First-principles data

Compound & Symmetry & System & Method & Remark & Result \\
\hline
CuAs$_{3}$O$_{8}$ & C2/m, #12 & Ge$_{\mathrm{As}}$ defect (6-fold site), on 1 of 12 sublattice sites & optB86b-vdW+U & - & M$_{tot}$ per cell 1 μB; max. atomic spin moment m$_{s}$ 0.234 μB \\
WMoSeTe$_{3}$ & P3m1, #156 & Sb$_{\mathrm{W}}$ defect (next to 6 Se), Sb doping level: 12.5% & r2SCAN+rVV10 & doubtful & M$_{tot}$ per cell 0.125 μB; max. atomic spin moment m$_{s}$ 0.032 μB \\
Li$_{2}$PtF$_{6}$ & P4$_{2}$/mnm, #136 & neutral H$_{\mathrm{i}}$ defect, cell size N$_{atoms}$ = 36 & PBEsol & - & M$_{tot}$ per cell 1 μB; max. atomic spin moment m$_{s}$ 0.283 μB \\
TaNbO$_{5}$ & Cc, #9 & neutral V$_{\mathrm{O}}$ defect (site 5 of 5), cell size N$_{atoms}$ = 28 & EV93 & - & M$_{tot}$ per cell 0.001 μB; max. atomic spin moment m$_{s}$ 0.670 μB \\
LiCoSO4F & P-1 & Bi substituting for Co (site 1 of 2), 1 in 4 & PBEsol & - & M$_{tot}$ per cell 8 μB; max. atomic spin moment m$_{s}$ 2.375 μB \\
Ruddlesden-Popper Ba2ZrO4 & I4/mmm & Si substituting for O (next to 1 Zr), 1 in 20 & TM & - & M$_{tot}$ per cell 2 μB; max. atomic spin moment m$_{s}$ 0.461 μB \\
half-Heusler NiMnSb & F-43m & neutral Sb-on-Ni antisite, 24-atom cell & r²SCAN & doubtful: two programs disagree under PBEsol & M$_{tot}$ per cell 35.01 μB \\
Ba$_{3}$ZnN$_{2}$O & P4/mmm, #123 & Si$_{\mathrm{N}}$ defect, on 1 of 8 sublattice sites & LDA & doubtful: the moment doesn't fit the electron count, so bands are partly filled on this k-mesh & M$_{tot}$ per cell 0.589 μB; max. atomic spin moment m$_{s}$ 0.261 μB \\
geikielite (MgTiO3) & R-3 & Cr substituting for Ti, 1 in 8 & PBEsol & - & M$_{tot}$ per cell 2 μB; max. atomic spin moment m$_{s}$ 1.646 μB \\
Cu$_{2}$InAlO$_{4}$ & C2/m, #12 & neutral V$_{\mathrm{In}}$ defect, cell size N$_{atoms}$ = 32 & r2SCAN+rVV10 & - & M$_{tot}$ per cell 3 μB; max. atomic spin moment m$_{s}$ 0.347 μB \\
B$_{8}$PAs$_{6}$Sb & Cm, #8 & neutral V$_{\mathrm{As}}$ defect (site 4 of 6), cell size N$_{atoms}$ = 32 & LDA & doubtful: the moment doesn't fit the electron count, so bands are partly filled on this k-mesh & M$_{tot}$ per cell 0.770 μB; max. atomic spin moment m$_{s}$ 0.051 μB \\
CoO8Cl2 & - & Br substituting for Cl in a sheet, 1 in 6 & r²SCAN & - & M$_{tot}$ per cell 9 μB; max. atomic spin moment m$_{s}$ 2.649 μB \\